Calculated properties

When the reaction Al(CH3CH(CH2)CH3)3* → Al(CH3CH(CH2)CH3)2* + CH3CH(CH2)CH3* on Al-terminated Al3Ta(110) is calculated with harmonic transition-state theory on RPBE//rev-vdW-DF2 (remark: the reactant is unbound in this method, so this means little), the base-10 logarithm of the forward reaction rate constant in s⁻¹ at 200 °C is 12.1, the base-10 logarithm of the forward reaction rate constant in s⁻¹ at 300 °C is 12.1 and the base-10 logarithm of the forward reaction rate constant in s⁻¹ at 400 °C is 12.2.
When the reaction Rh(Cp)* → Rh(cyclo[CCHCHCHCH])* + H* on Si-terminated MnP-type RhSi(011) (axes b < a < c) is calculated with harmonic transition-state theory on rev-vdW-DF2 (remark: this method missed its lab check on barriers; the barrier may be too low, as DFT didn't follow the whole path), the base-10 logarithm of the forward reaction rate constant in s⁻¹ at 200 °C is -4.0, the base-10 logarithm of the forward reaction rate constant in s⁻¹ at 300 °C is -1.1, the base-10 logarithm of the forward reaction rate constant in s⁻¹ at 400 °C is 0.9 and the log10 of the reverse rate constant in s⁻¹ at 300 °C, per site at unit coverages is 2.2.
When SiClF2* → SiF2* + Cl* on the Si-terminated NbSi2(10-12) surface is calculated with harmonic transition-state theory on rev-vdW-DF2 (remark: this method missed its lab check on barriers), the base-10 logarithm of the forward reaction rate constant in s⁻¹ at 200 °C is 10.9, the base-10 logarithm of the forward reaction rate constant in s⁻¹ at 300 °C is 11.2, the base-10 logarithm of the forward reaction rate constant in s⁻¹ at 400 °C is 11.4 and the log10 of the reverse rate constant in s⁻¹ at 300 °C, per site at unit coverages is 8.5.
We ran harmonic transition-state theory on r2SCAN+rVV10//rev-vdW-DF2 on the reaction AlH(N(CH3)3)* → Al(N(CH3)3)* + H* on Al-terminated RuAl(100) (remark: the same calculation in rev-vdW-DF2 missed its lab check on barriers) and found that its base-10 logarithm of the forward reaction rate constant in s⁻¹ at 200 °C is 1.6, its base-10 logarithm of the forward reaction rate constant in s⁻¹ at 300 °C is 3.7, its base-10 logarithm of the forward reaction rate constant in s⁻¹ at 400 °C is 5.2 and its log10 of the reverse rate constant in s⁻¹ at 300 °C, per site at unit coverages is 9.8.
We ran harmonic transition-state theory on rev-vdW-DF2 on the reaction H2* → 2 H* on Si-terminated hexagonal MoSi2(10-11) (remark: this method missed its lab check on barriers) and found that its base-10 logarithm of the forward reaction rate constant in s⁻¹ at 200 °C is 3.0, its base-10 logarithm of the forward reaction rate constant in s⁻¹ at 300 °C is 4.1, its base-10 logarithm of the forward reaction rate constant in s⁻¹ at 400 °C is 4.8, its log10 of the reverse rate constant in s⁻¹ at 300 °C, per site at unit coverages is 0.4 and its reactive sticking coefficient at 300 °C (log10) is -7.2.
When bond scission in adsorbed CH3NCH2 yielding CH3NCH* + H* on the Si/Ti-terminated (131) plane of the C54 polymorph of TiSi2 (Miller indices for a < b < c) is calculated with harmonic transition-state theory on optB88-vdW//rev-vdW-DF2 (remark: the same calculation in rev-vdW-DF2 missed its lab check on barriers), the base-10 logarithm of the forward reaction rate constant in s⁻¹ at 200 °C is 8.0, the base-10 logarithm of the forward reaction rate constant in s⁻¹ at 300 °C is 9.0, the base-10 logarithm of the forward reaction rate constant in s⁻¹ at 400 °C is 9.7, the log10 of the reverse rate constant in s⁻¹ at 300 °C, per site at unit coverages is 9.0 and the reactive sticking coefficient at 300 °C (log10) is 0.0.
We ran harmonic transition-state theory on optB88-vdW//rev-vdW-DF2 on the reaction MoH2(EtCp)2* → MoH2(EtCp)* + (EtCp)* on Mo(110) (remark: the same calculation in rev-vdW-DF2 missed its lab check on barriers; it probably has a faster way to split) and found that its base-10 logarithm of the forward reaction rate constant in s⁻¹ at 200 °C is 9.7, its base-10 logarithm of the forward reaction rate constant in s⁻¹ at 300 °C is 10.2, its base-10 logarithm of the forward reaction rate constant in s⁻¹ at 400 °C is 10.6, its log10 of the reverse rate constant in s⁻¹ at 300 °C, per site at unit coverages is 6.0 and its reactive sticking coefficient at 300 °C (log10) is 0.0.
We ran harmonic transition-state theory on RPBE//rev-vdW-DF2 on loss of H from cyclo[C(CH(CH3)2)CH2CH2CH(CH3)CHCH]* to the surface, giving cyclo[C(CH(CH3)2)CH2CH2C(CH3)CHCH]* + H*, on Ru(10-11) and found that its base-10 logarithm of the forward reaction rate constant in s⁻¹ at 200 °C is 12.3, its base-10 logarithm of the forward reaction rate constant in s⁻¹ at 300 °C is 12.5, its base-10 logarithm of the forward reaction rate constant in s⁻¹ at 400 °C is 12.7 and its log10 of the reverse rate constant in s⁻¹ at 300 °C, per site at unit coverages is 8.4.